First-principles data

Fr2Sb3 (space group Fmmm) | DFT-HSE06 | E_f -0.37 eV per atom
Cd4HgS2Te2Se (space group Cm) | DFT-HSE06 | calculated band gap 1.07 eV
Rh5GaS8 (space group I-4m2), neutral V_Rh (6-fold site), 28-atom simulation cell | DFT-r2SCAN | mean outward NN displacement Δr around the defect 0.036 Å | largest displacement of a host atom 0.201 Å
U2N3 (space group P-3m1), P substituting for N (4-fold site), 1 in 18 | DFT-PBEsol | DOS near EF (about ±0.4 eV) 1.327 states/eV per atom | degree of spin polarisation around EF 60.40 % | cell spin magnetic moment 17.93 Bohr magnetons | maximum local spin moment 1.200 Bohr magnetons
Sc2TeS (11-20) surface (space group P6_3/mmc), 3.8 Å thick film | r2SCAN+SOC | DOS near EF (about ±0.4 eV) 0.706 states/eV per atom
ZrMoSi (space group Pnma) | HISS | DOS near EF (about ±0.4 eV) 0.319 states/eV per atom
CaV2O5 (space group Pmmn), La_Ca, 1/4 substitution | DFT-PBEsol (remark: doubtful) | cell spin magnetic moment 0.004 Bohr magnetons | maximum local spin moment 0.857 Bohr magnetons
Y2PtIn (110) surface (space group P4/mmm), 12.5 Å thick film | optB88-vdW | electron work function 3.02 eV
YSiO (space group R-3m), neutral N_i, 24-atom supercell, elemental reference states | DFT-r2SCAN | E_f 0.77 eV
FeRh2Al3 (space group P4/mmm) | PBEsol+SOC | DOS near EF (about ±0.2 eV) 0.564 states/eV per atom
MgPd2Ga (space group P6_3/mmc), neutral Pd_Ga, 32-atom simulation cell | DFT-r2SCAN | DOS near EF (about ±0.4 eV) 0.373 states/eV per atom
SrAg2Te2 (100) surface (space group I4/mmm), 6.3 Å thick film | DFT-r2SCAN | mean nearest-neighbour distance 2.848 Å | distance between the top and bottom atomic planes of the slab 5.155 Å | min. internuclear distance 2.661 Å
ZrS2 (100) surface (space group P2_1/m), 4.8 Å thick film | HSE06+BSE | binding energy of the first direct exciton 0.773 eV
K2AuSb (space group Cmcm), Ge_Sb, 1/8 substitution | DFT-PBEsol | cell spin magnetic moment 1 Bohr magnetons | maximum local spin moment 0.188 Bohr magnetons
Fe3CoAl4 (space group P4/mmm), Pb_Al (next to 4 Co and 4 Fe), 1/16 substitution | MACE-MPA-0 (machine-learned potential) | substitution energy E_sub 3.39 eV
CaLa2Si2 (space group P4/mbm), neutral B interstitial, 30-atom cell, from the pure elements | DFT (LDA) (remark: doubtful: it includes the strain energy of another functional's geometry) | E_f 1.07 eV